DFT results

PET-OMat-S (machine-learned potential) gives the (11-20) rhombohedral W<sub>4</sub>C<sub>3</sub> surface (R-3m) (7.5 Å film) an E<sub>surf</sub> of 2.30 J m-2.
r2SCAN meta-GGA gives the (1 1 0) tetragonal Ag<sub>5</sub>Ga<sub>4</sub> surface (I4/mmm) (21.0 Å film) (remark: doubtful: the cells may differ in a second way, such as a distortion that only some of them made, so their differences needn't come from the stated change) an E<sub>surf</sub> of 0.48 J m-2.
PET-MAD-S 1.6 (machine-learned potential) gives the (010) surface of Hf6CN5 (Cmmm) (6.8 Å film) an E<sub>surf</sub> of 1.42 J m-2.
HSE06 hybrid DFT predicts that the (11-20) trigonal Co<sub>2</sub>PtTe<sub>6</sub> surface (P-31m) (6.7 Å film) (remark: doubtful: it includes the strain energy of another functional's geometry) has an E<sub>surf</sub> of 0.77 J m-2.
DFT (PBEsol) gives the (1 1 0) cubic MgO<sub>2</sub> surface (Pa-3) (6.8 Å film) an E<sub>surf</sub> of 1.82 J m-2.
DFT (PBEsol) predicts that the (10-10) hexagonal FeAl<sub>6</sub>Si<sub>2</sub> surface (P-62m) (11.5 Å film) has an E<sub>surf</sub> of 1.01 J m-2.
DFT-LDA gives the (110) surface of TiFeCoSn (F-43m) (8.5 Å film) (remark: doubtful: it includes the strain energy of another functional's geometry) an E<sub>surf</sub> of 2.36 J m-2.
r2SCAN+SOC gives the (1 1 0) tetragonal RuRhPt<sub>2</sub>Al<sub>4</sub> surface (P4mm) (8.7 Å film) (remark: doubtful: it includes the strain energy of another functional's geometry) an E<sub>surf</sub> of 1.59 J m-2.
DFT-LDA predicts that the (0 0 1) tetragonal ZrTiN<sub>2</sub> surface (I4<sub>1</sub>/amd) (6.6 Å film) (remark: doubtful: it includes the strain energy of another functional's geometry) has an E<sub>surf</sub> of 1.74 J m-2.
BEEF-vdW predicts that the (10-10) D019 Ti<sub>3</sub>Sn surface (15.2 Å film) (remark: doubtful: it includes the strain energy of another functional's geometry) has an E<sub>surf</sub> of 1.59 J m-2.
r2SCAN meta-GGA predicts that the (001) surface of FrVTe2 (C2/c) (8.5 Å film) has an E<sub>surf</sub> of 0.37 J m-2.
HISS predicts that the (101) surface of Zr3RuFe2 (P4/mmm) (12.0 Å film) (remark: doubtful: it includes the strain energy of another functional's geometry) has an E<sub>surf</sub> of 2.10 J m-2.
DFT (PBEsol) gives the (10-10) hexagonal BaCrS<sub>3</sub> surface (P6<sub>3</sub>/mmc) (17.1 Å film) an E<sub>surf</sub> of 0.33 J m-2.
HSE12s gives the (101) surface of Ti4WGe3 (I4/mcm) (11.3 Å film) (remark: doubtful: it includes the strain energy of another functional's geometry) an E<sub>surf</sub> of 2.11 J m-2.
CHGNet 0.3.0 (machine-learned potential) gives the (11-20) trigonal Cu<sub>2</sub>Al<sub>3</sub> surface (P-3m1) (8.2 Å film) an E<sub>surf</sub> of 0.73 J m-2.
r2SCAN+D3(BJ) gives the (10-10) rhombohedral TaW<sub>6</sub> surface (R-3) (10.3 Å film) (remark: doubtful: it includes the strain energy of another functional's geometry) an E<sub>surf</sub> of 4.19 J m-2.
WC predicts that the (110) surface of Sr3Cu2Ge3 (Cmcm) (7.9 Å film) (remark: doubtful: it includes the strain energy of another functional's geometry) has an E<sub>surf</sub> of 0.92 J m-2.
DFT (PBEsol) gives the (11-20) surface of Ca3InO (P63/mmc) (10.2 Å film) an E<sub>surf</sub> of 0.95 J m-2.
PET-OMat-S (machine-learned potential) predicts that the (11-20) rhombohedral Mn<sub>2</sub>Fe<sub>5</sub>Co surface (R3m) (6.0 Å film) has an E<sub>surf</sub> of 2.62 J m-2.
DFT (PBEsol) gives the (001) surface of scheelite-type ScVO4 (I41/a) (13.2 Å film) an E<sub>surf</sub> of 0.63 J m-2.
r2SCAN meta-GGA predicts that the (1 1 0) tetragonal FePt<sub>4</sub>Zn surface (P4/mmm) (7.7 Å film) (remark: doubtful: it includes the strain energy of another functional's geometry) has an E<sub>surf</sub> of 2.03 J m-2.
DFT (PBEsol) predicts that the (0 1 0) orthorhombic Sc<sub>2</sub>InN<sub>3</sub> surface (Pmmn) (9.1 Å film) has an E<sub>surf</sub> of 1.13 J m-2.
HSE06 hybrid DFT predicts that the (1 1 0) orthorhombic LaTaO<sub>4</sub> surface (11.4 Å film) has an E<sub>surf</sub> of 0.87 J m-2.
DFT-LDA gives the (1 0 1) tetragonal Mg<sub>2</sub>TiAu<sub>3</sub> surface (P4/mmm) (9.1 Å film) (remark: doubtful: it includes the strain energy of another functional's geometry) an E<sub>surf</sub> of 1.80 J m-2.
DFT-LDA predicts that the (10-11) trigonal Cu<sub>2</sub>HfP<sub>2</sub> surface (P-3m1) (8.6 Å film) (remark: doubtful: it includes the strain energy of another functional's geometry) has an E<sub>surf</sub> of 1.88 J m-2.
r2SCAN meta-GGA predicts that the (11-20) surface of La2Pt3PdSn2 (P3m1) (9.2 Å film) has an E<sub>surf</sub> of 1.08 J m-2.
HSE12s gives the (1 0 0) tetragonal K<sub>2</sub>NaNbO<sub>4</sub> surface (I-4) (11.4 Å film) (remark: doubtful: it includes the strain energy of another functional's geometry) an E<sub>surf</sub> of 0.40 J m-2.
DFT (PBEsol) gives the (1 0 1) tetragonal RhAl<sub>8</sub> surface (I4/mmm) (10.7 Å film) an E<sub>surf</sub> of 1.17 J m-2.
SevenNet-l3i5 (machine-learned potential) gives the (0 0 1) orthorhombic TmMnO<sub>3</sub> surface (Pnma) (5.2 Å film) an E<sub>surf</sub> of 1.01 J m-2.
DFT (PBEsol) predicts that the (1 0 0) monoclinic PdAu<sub>3</sub>In<sub>2</sub> surface (C2/m) (12.0 Å film) has an E<sub>surf</sub> of 1.12 J m-2.
HISS gives the (100) surface of TaMoO4 (Cmmm) (3.5 Å film) (remark: doubtful: it includes the strain energy of another functional's geometry) an E<sub>surf</sub> of 0.82 J m-2.
DFT (PBEsol) gives the (11-20) surface of YInSn (P3m1) (11.4 Å film) an E<sub>surf</sub> of 0.56 J m-2.